Computed values

Formula & Symmetry & Functional & Largest normal-mode wavenumber at the simulation cell's Brillouin-zone center [cm-1] \\
\hline
ZrTa$_2$B & C2/m, no. 12 & PET-MAD-S 1.6 (machine-learned potential) & 710.0 \\
BeCdSe$_2$ & P$\bar{4}$m2, no. 115 & r²SCAN & 487.5 \\